| Compound | Space group | System | Functional | Remark | Result |
|---|---|---|---|---|---|
| α-gallium nitride | - | substitutional scandium impurity at the gallium site paired with a vacant nitrogen site (ScGa–VN), net spin moment: 1 μB for charge 0, 2 μB for charge -1 | HSE06 hybrid DFT | the spin is unsure; such values missed their lab check | photoluminescence linewidth at 0 K for recombination of a valence-band hole with the defect in charge state -1 0.38 eV |
| β-silicon nitride | - | substitutional vanadium impurity at the silicon site, net spin moment: 0 μB for charge +1, 1 μB for charge 0 | r2SCAN meta-GGA | such values missed their lab check | PL FWHM (0 K, electron capture, initial charge +1) 0.60 eV |
| monoclinic hafnium oxide | - | substitutional molybdenum impurity at the hafnium site (MoHf), net spin moment: 1 μB for charge +1, 2 μB for charge 0 | r2SCAN meta-GGA | such values missed their lab check | PL FWHM (0 K, electron capture, initial charge +1) 0.54 eV |
| 4H-SiC | P63mc | vanadium (V, which isn't a vacancy) on Si's site, on the quasi-cubic site of Si, net spin 0 μB at charge +1 and 1 μB at charge 0 | HISS | such values missed their lab check | PL FWHM (0 K, electron capture, initial charge +1) 0.45 eV; photoluminescence linewidth at 0 K for recombination of a valence-band hole with the defect in charge state 0 0.43 eV |
| diamond cubic silicon | Fd3̄m, cubic | nitrogen at an interstitial site (Nᵢ), net spin moment: 0 μB for charge +1, 1 μB for charge 0 | HSE06 hybrid DFT | such values missed their lab check | PL FWHM (0 K, electron capture, initial charge +1) 0.03 eV; photoluminescence linewidth at 0 K for recombination of a valence-band hole with the defect in charge state 0 0.13 eV |
| α-quartz silica | P3₂21, trigonal | iridium at an interstitial site (Irᵢ), net magnetization 0 μB (q = -1), 1 μB (q = -2), metastable geometry for q = -1 | DD-r2SCAN | such values missed their lab check | PL FWHM (0 K, electron capture, initial charge -1) 0.64 eV; photoluminescence linewidth at 0 K for recombination of a valence-band hole with the defect in charge state -2 0.58 eV |